DFT results

We ran r²SCAN on Mg2AlSi3 (P4/mmm) and found that its volume is 16.4 Å^3/atom.
When NASICON-type AgTi2P3O12 is calculated with r2SCAN+rVV10, the volume is 12.8 Å^3/atom.